DFT results

InAs by rev-vdW-DF2 => magnetic moment 0.0 Bohr magnetons per atom
Zr<sub>3</sub>Mo<sub>3</sub>SiC<sub>5</sub> in R3m by r²SCAN => ω<sub>log</sub> 16.7 meV, London magnetic penetration depth of the defect-free crystal from r2SCAN 129 nm, clean-limit coherence length (r2SCAN) 12 nm, relative spread of the superconducting gap Δ<sub>k</sub> across the Fermi surface in r2SCAN 49 %, λ⟨ω²⟩ (r2SCAN) 752 meV²